First-principles data

V4KO10F(010) surface [Cm] (alt. termination) was studied in r²SCAN, where its specific surface energy equals 0.20 J m-2. The (20-21) surface of TaWAs2 [P-6m2] was studied in r²SCAN+rVV10, where its specific surface energy equals 1.81 J m-2.